Computed values

HSE06 hybrid DFT predicts that ScAsO3 (R3m) has a calculated smallest direct gap of 5.827 eV, a shear modulus (Hill average) of 33.07 GPa, a Young's modulus (Hill average) of 88.69 GPa, an elastic constant C11 of 189.4 GPa, an elastic constant C12 of 106.9 GPa and an elastic constant C13 of 54.33 GPa.

GGA-PBEsol gives AgAlSiO₄ (I-4) (remark: doubtful) a hole mass (harmonic mean over directions) of 4.256 m_e.

r2SCAN meta-GGA predicts that Zr₄HfAlN₆ (C2/m) (under biaxial strain of -1% in the (001) plane) has a longest distance from Zr to its first shell of neighbours of 2.455 Å and a strain normal to the (001) plane of 0.650 %.

HSE06 hybrid DFT gives Ir3AgCu4 (Cm) (+0.5% biaxial strain in the (001) plane) a density of states within about 0.2 eV of the Fermi level of 0.740 states/eV per atom.

TM gives Ca₃PtPd₈ (R-3m) a density of states within about 0.4 eV of the Fermi level of 0.614 states/eV per atom.

PET-OMat-S (machine-learned potential) gives MnFe₃PtCo (Pmm2) a formation energy of -0.02 eV/atom.

GGA-PBEsol predicts that Cd₆Au (R-3) has a volume of 20.2 Å³/atom.

GGA-PBEsol gives SrIn2SnO6 (R-3) a calculated smallest direct gap of 2.372 eV.

HSE06 hybrid DFT predicts that SnSi₃CGe₃ (P3m1) has a density of states within about 0.2 eV of the Fermi level of 0.016 states/eV per atom.

SCAN+rVV10 predicts that SnPtS4 (C2/m) has a calculated smallest direct gap of 1.903 eV.

r2SCAN meta-GGA gives Ga₃Cu₃SeS₅ (P31m) a formation energy of -0.50 eV/atom.

GGA-PBEsol predicts that YTi₃N₄ (P6₃/mmc) has an elastic constant C33 of 491.9 GPa, an elastic constant C44 of 188.1 GPa, a Poisson's ratio (Hill average) of 0.223, a longitudinal speed of sound in a polycrystal of 9.188 km/s, a transverse speed of sound in a polycrystal of 5.484 km/s and an elastic Debye temperature of 831.0 K.

HSE12s gives ZrMnZn3Hg (R3m) (+1.6% uniaxial strain along [0001]) a density of states within about 0.2 eV of the Fermi level of 0.473 states/eV per atom, a spin polarisation near the Fermi level of -5.58 % and a largest spin moment on one atom of 4.481 μB.

GGA-PBEsol predicts that Co2NiCu (P4mm) has a density of states within about 0.2 eV of the Fermi level of 1.000 states/eV per atom, a mean Fermi velocity of 2.909 10⁵ m/s, a spin polarisation near the Fermi level of -66.36 %, a largest spin moment on one atom of 1.576 μB, a magnetocrystalline anisotropy (positive for an easy axis) of -0.042 meV/atom and a magnetocrystalline anisotropy per volume (positive for an easy axis) of -0.636 MJ/m³.

SevenNet-l3i5 (machine-learned potential) predicts that Fe4CoRh (F-43m) has a bulk modulus of 319 GPa.

r2SCAN meta-GGA predicts that Sc2YAlO6 (R-3) has a volume of 11.8 Å³/atom.